Formula; Symmetry; Case; Functional; Distance between the Si-O neighbours that the load stretches most (at 0% biaxial strain) [Å]; Distance between the Si-O neighbours that the load stretches most (at 0.8% biaxial strain) [Å]; Distance between the Si-O neighbours that the load stretches most (at 2% biaxial strain) [Å]; Distance between the Si-O neighbours that the load stretches most (at 4% biaxial strain) [Å]; Distance between the Si-O neighbours that the load stretches most (at 4.5% biaxial strain) [Å]; Distance between the Si-O neighbours that the load stretches most (at 5% biaxial strain) [Å]
trigonal O2 Si1; P3121; α-quartz structure, in biaxial tension in (10-10), equal strains in the plane, free along its normal; r²SCAN; 1.613; 1.613; 1.615; 1.620; 1.621; 1.624